{"compound": "SnCdTeSe", "space_group": "P4/mmm", "system": "at 3 GPa", "method": "r2SCAN meta-GGA", "cell volume per atom [Å^3/atom]": 26.3}
{"compound": "C4H4FN3O", "space_group": "P21/c", "system": "at 2 GPa", "method": "SCAN", "directional harmonic mean hole mass ⟨1/mh*⟩⁻¹ [m_e]": 2.737}
{"compound": "C₈H₇Cl₄N₂O₂", "space_group": "P2₁/m", "method": "SCAN+rVV10", "electronic DOS in a window of about ±0.4 eV centered on the Fermi energy [states/eV per atom]": 0.051}
{"compound": "SnSb3", "space_group": "I4/mmm", "method": "DFT (PBEsol)", "transverse sound velocity vt of the polycrystalline aggregate [km/s]": 1.979, "Debye temperature from elastic constants [K]": 215.7}
{"compound": "CBrAs", "space_group": "R3m", "system": "-1% biaxial strain in the (0001) plane", "method": "DFT-LDA", "remark": "doubtful", "me* [m_e]": 0.76}
{"compound": "C24H12Cl6", "space_group": "P-1", "method": "HSE06+D3(BJ)", "calculated smallest valence-to-conduction band gap at the same k-point [eV]": 2.158}
{"compound": "LiLaS2", "space_group": "R-3m", "method": "DFT (PBEsol)", "Debye temperature from elastic constants [K]": 282.2}
{"compound": "UFeS3", "space_group": "Cmcm", "system": "+2.4% uniaxial strain along [001]", "method": "HSE06 hybrid DFT", "remark": "doubtful: it relaxed to a cell whose proportions differ from the given one's by over 8%", "magnetization M [μB per atom]": 1.20}
{"compound": "CuC4N6", "space_group": "P42/mnm", "method": "DFT (PBEsol)", "directional harmonic mean hole mass ⟨1/mh*⟩⁻¹ [m_e]": 2.159, "elastic stiffness c11 [GPa]": 8.83, "elastic stiffness c12 [GPa]": 10.18, "elastic stiffness c13 [GPa]": 23.05, "elastic stiffness c33 [GPa]": 161.7, "elastic stiffness c44 [GPa]": 4.35}
{"compound": "YCoGa5", "space_group": "P4/mmm", "system": "+2.25% biaxial strain in the (001) plane", "method": "MACE-MPA-0 (machine-learned potential)", "cell volume per atom [Å^3/atom]": 18.0}
{"compound": "Ag₃POS₃", "space_group": "Cm", "method": "optB88-vdW", "enthalpy of formation [eV/atom]": -0.48}
{"compound": "TaIrCoCu", "space_group": "F-43m", "method": "HSE06 hybrid DFT", "calculated energy band gap [eV]": 0.00}
{"compound": "Cs2MnBr4", "space_group": "I4/mmm", "method": "MACE-MPA-0 (machine-learned potential)", "remark": "not the ground state", "incompressibility [GPa]": 7}
{"compound": "NbCu₂CoAl₂", "space_group": "Pmma", "system": "+1% uniaxial strain along [010]", "method": "DFT-LDA", "cell volume per atom [Å^3/atom]": 12.6}
{"compound": "ordered Hf₀.₂₅Zr₀.₇₅Sb₀.₅P₀.₅", "space_group": "P3m1", "method": "HSE06 hybrid DFT", "calculated energy band gap [eV]": 0.00}
{"compound": "YSc₄Ir₅", "space_group": "P4/mmm", "system": "+1.6% biaxial strain in the (001) plane", "method": "r2SCAN meta-GGA", "cell volume per atom [Å^3/atom]": 17.6}